Calculated properties

Within ωB97X-D3(BJ), the gas-phase reaction HfI4 + Si(CH3)(OSiH3)3 → Hf(CH3)I3 + SiI(OSiH3)3 (second reactant: a molecular model of a methyl; surface modeled: a low-k organosilicate) is found to have a Hf–I bond distance (reacting bond, first reactant) of 2.64 Å, a MBO(Hf–I) for the reacting bond in the first reactant of 1.26, a Hf Hirshfeld charge (first reactant) of 0.39 e, a second reactant's reacting Si–C bond length of 1.84 Å, a Mayer bond order of the second reactant's reacting silicon–carbon bond of 1.22 and a Hirshfeld charge q(Si) at the reaction centre of the second reactant of 0.57 e.
One impact of a neutral 5 eV F atom on bare Mo(110) (incident along the normal, aimed at a point 0.1 Å from the highest Mo atom, on a line that passes 0.10 Å from Mo at the top and 1.47 Å from Mo 2.1 Å below the top, slab at 0 K, at the moment of the greatest force on the projectile) was studied in RPBE on r2SCAN geometries (remark: not checked against measurements; one trajectory, not a mean), where its PE vs. resting slab + distant projectile equals 4.61 eV.
the N_O defect in a-In-Ga-O (In/Ga = 3/1) (O site originally coordinated by two Ga at 1.89 and 1.98 Å and two In at 2.15 and 2.45 Å) was studied in HSE06 (relaxed in HSE06) (remark: a learned potential made the glass; not checked against measurements, and a related check on crystals missed; one site in one model), where its O vacancy filling energy relative to ½N2 (q = 0 empty, q = -1 filled, EF at the CBM, negative if exothermic) equals 0.06 eV and its O vacancy filling energy relative to ½N2 (q = +2 empty, q = -1 filled, EF at the CBM, negative if exothermic) equals 1.65 eV.
Within ωB97M-V//r2SCAN+rVV10, the reaction O-H* + InCp → O-In* + CpH (InCp = (cyclopentadienyl)indium) on amorphous Al2O3 with 7.2 OH/nm² (1.11 nm² supercell) (remark: r2SCAN+rVV10 missed its lab check on barriers; one patch of a glass that a learned potential made; the adsorbed molecule has a nearly broken bond; the slab has a lower form) is found to have an activation energy Ea referenced to the adsorbed state of 1.06 eV.
Within transition-state theory on PBEsol with r2SCAN+rVV10's prefactor, an isolated W adatom on Cu(111) whose top layer contains In at a fraction of 1/4 (remark: not checked against measurements; the adatom is metastable, as it's lower once it enters or rearranges the surface; functionals disagree on its spin; the added element's arrangement is assumed; the prefactor is assumed, and may be tenfold off) is found to have an exchange rate per path with a surface atom at 25 °C of 0.018 s⁻¹, an exchange rate per path with a surface atom at 100 °C of 12 s⁻¹, an exchange rate per path with a surface atom at 250 °C of 19000 s⁻¹ and an exchange rate per path with a surface atom at 400 °C of 1.1e+06 s⁻¹.
the fragmentation of adsorbed SiI3CH3 into CH3 and SiI3 adspecies on Si-terminated t-MoSi2(112) was studied in harmonic transition-state theory on RPBE//rev-vdW-DF2 (remark: the surface itself rearranges; only an estimate, as no saddle converged; further bonds break past the saddle; the reactant is unbound in this method, so this means little), where its lg(k_fwd/s⁻¹) at 200 °C equals 5.5, its lg(k_fwd/s⁻¹) at 300 °C equals 6.8 and its lg(k_fwd/s⁻¹) at 400 °C equals 7.7.
a t-ZrO2 (001) slab in vacuum (P42/nmc, 8 cation layers) (indexed using lattice constants 3.6 × 3.6 × 5.2 Å, uncoated, variable-cell relaxation in plane, as-cut area basis) was studied in LDA on r2SCAN+rVV10 geometries (remark: not checked against measurements; the film left that phase as it relaxed, and what it became depends on the search), where its slab energy in excess of the bulk crystal divided by the total area of both surfaces equals 1.276 J/m2, its ΔE vs. bulk monoclinic (P21/c) equals 312.1 meV per cation and its magnitude of the vacuum potential step across the slab equals 0.00 eV.
As on Si's site next to interstitial O in 4H-SiC (space group P63mc) (4H polytype, charge +1, on the Si site with 4 C at 1.88 to 1.89 Å and the C site with 4 Si at 1.88 to 1.90 Å, atom: O with 1 C at 1.38 Å and 2 Si at 1.60 to 2.05 Å, part of the defect) was studied in r²SCAN, where its ground-state Bader charge of O equals -1.47 e.
ZnTe (calculated under the RTA at a temperature of 300 K) was studied in HSE06 (partly with r2SCAN force constants) + Boltzmann transport (3- and 4-phonon and isotope scattering), where its phonon mean free path Λ corresponding to a normalized cumulative thermal conductivity of 10% equals 21 nm, its phonon mean free path Λ corresponding to a normalized cumulative thermal conductivity of 50% equals 420 nm and its phonon mean free path Λ corresponding to a normalized cumulative thermal conductivity of 90% equals 2300 nm.
The N_{i}–N_{i} center in GaN (charge +1, spin 1/2, about C1 symmetry, nucleus: Ga with 4 N at 1.91 to 1.96 Å, 2.45 Å from the atom with the most spin) was studied in DD-PBE0 on HSE06 geometries, where its ⁶⁹Ga quadrupolar coupling constant CQ equals 20.8 MHz and its Voronoi spin population of the atom equals 0.009 electrons.
The Si_{Al}–C_{N} center in AlN (most stable geometry for each charge state) was studied in HSE06 (remark: not checked against measurements), where its lowest principal value of the force dipole tensor at defect charge q = 0 (positive when it dilates the crystal) equals -0.4 eV, its intermediate principal elastic dipole component, charge 0 (sign convention: positive = expansive) equals 0.0 eV and its largest principal value of the elastic dipole tensor in charge state 0 (positive for lattice expansion) equals 0.9 eV.
Fluorine trapped by the gold vacancy in AuAl2 (space group Fm-3m, no. 225) (F coordinated by 2 Al, vacancy formation energy included, F referenced to F2 gas and removed Au to elemental Au) was studied in RPBE on rescaled r2SCAN geometries (remark: not checked against measurements), where its solution energy without ZPE correction equals -0.50 eV and its ZPE-corrected solution energy (ZPE from r2SCAN) equals -0.48 eV.